At the PET-OMat-S (machine-learned potential) level, CaAlBSnO6 (R3) (remark: without LO-TO splitting) shows a highest zone-center phonon of 1079 cm⁻¹.